First-principles data

r2SCAN gives VFe$_{4}$Pt (F$\bar{4}$3m) a magnetic moment per atom of 1.4 μ_B/atom.

r2SCAN gives Ca4MgZn5 (P4/mmm) a formation energy per atom of -0.2 eV per atom.